- gas-phase ion-pair formation e⁻ + MnCp(CO)2(PH3) → Mn(CO)2(PH3)⁺ + Cp⁻ + e⁻: PBE0-D3(BJ)//ωB97X-D3(BJ) (remark: not checked against measurements; the double hybrid and the other functionals disagree) thermodynamic threshold energy at 0 K 8.37 eV
- the gas-phase dissociative ionization e⁻ + CoCp(C4H6) → Co(C4H6) + Cp⁺ + 2 e⁻, ligand: butadiene: PBE0-D3(BJ)//ωB97X-D3(BJ) (remark: not checked against measurements; the double hybrid and the other functionals disagree; a ground state's spin is unsure) thermodynamic threshold energy at 0 K 11.91 eV
- gas-phase dissociative ionization e⁻ + Mo(CO)5(py) → Mo(CO)4(py)⁺ + CO + 2 e⁻, py: pyridine: B2GP-PLYP-D3(BJ)//ωB97X-D3(BJ) (remark: not checked against measurements) thermodynamic threshold energy at 0 K 8.91 eV
- BF₃⁻ formation by DEA to BF₃(py) with loss of pyridine in the gas phase, py: pyridine: CCSD(T)//ωB97X-D3(BJ) (remark: not checked against measurements) thermodynamic threshold energy at 0 K 1.65 eV
- the gas-phase ion-pair formation e⁻ + SePhCl → SePh⁺ + Cl⁻ + e⁻: PBE0-D3(BJ)//ωB97X-D3(BJ) (remark: not checked against measurements) thermodynamic threshold energy at 0 K 7.13 eV
- the gas-phase dissociative ionization e⁻ + Co(CO)(NO)(py) → Co(CO)(py)⁺ + NO + 2 e⁻, py: pyridine: ωB97M-V//ωB97X-D3(BJ) (remark: not checked against measurements; the double hybrid and the other functionals disagree; spin-contaminated) thermodynamic threshold energy at 0 K 6.97 eV
- gas-phase dissociative ionization e⁻ + Ni(CO)3(NCMe) → Ni(CO)2(NCMe)⁺ (rearranged) + CO + 2 e⁻, NCMe: acetonitrile: PBE0-D3(BJ)//ωB97X-D3(BJ) (remark: not checked against measurements; the double hybrid and the other functionals disagree) thermodynamic threshold energy at 0 K 7.47 eV
- gas-phase dissociative ionization e⁻ + VCp(OH) → VCp⁺ + OH + 2 e⁻: r2SCAN-D4//ωB97X-D3(BJ) (remark: not checked against measurements) thermodynamic threshold energy at 0 K 11.08 eV
- gas-phase dissociative electron attachment e⁻ + BCpMe2 → BCpMe⁻ + CH3: r2SCAN-D4//ωB97X-D3(BJ) (remark: not checked against measurements) thermodynamic threshold energy at 0 K 2.79 eV
- the gas-phase dissociative ionization e⁻ + Se(NH2)(OtBu) → Se(OtBu) + NH2⁺ + 2 e⁻: B2GP-PLYP-D3(BJ)//ωB97X-D3(BJ) (remark: not checked against measurements) thermodynamic threshold energy at 0 K 13.56 eV
- gas-phase dissociative ionization e⁻ + Y(NMe2)2(OH) → Y(NMe2)2⁺ + OH + 2 e⁻: ωB97M-V//ωB97X-D3(BJ) (remark: not checked against measurements) thermodynamic threshold energy at 0 K 10.56 eV
- gas-phase ion-pair formation e⁻ + BPhCl2 → BPhCl⁺ + Cl⁻ + e⁻: r2SCAN-D4//ωB97X-D3(BJ) (remark: not checked against measurements) thermodynamic threshold energy at 0 K 7.95 eV
- the gas-phase dissociative ionization e⁻ + VCpF → VF⁺ + Cp + 2 e⁻: ωB97M-V//ωB97X-D3(BJ) (remark: not checked against measurements; unsure, as CCSD(T) disagrees) thermodynamic threshold energy at 0 K 11.87 eV
- H-atom loss on electron ionization of gaseous BH₂(NiPr₂) (products: BH(NiPr₂)⁺ + H + 2 e⁻): ωB97M-V//ωB97X-D3(BJ) (remark: not checked against measurements) thermodynamic threshold energy at 0 K 10.24 eV
- gas-phase dissociative electron attachment e⁻ + ScCl3(PMe3) → ScCl2(PMe3) + Cl⁻: PBE0-D3(BJ)//ωB97X-D3(BJ) (remark: not checked against measurements) thermodynamic threshold energy at 0 K 1.86 eV
- gas-phase dissociative ionization e⁻ + Cu(nacnac)(PF3) → Cu(PF3)⁺ + nacnac + 2 e⁻, nacnac: N,N'-dimethyl-2,4-pentanediiminato: B2GP-PLYP-D3(BJ)//ωB97X-D3(BJ) (remark: not checked against measurements; spin-contaminated) thermodynamic threshold energy at 0 K 11.39 eV